Computed values

When Zr4N4AtI3 [Pmm2] is calculated with SOGGA (remark: doubtful: it includes the strain energy of another functional's geometry), the energy relative to the Fmm2 ordering is 0.105 meV/atom.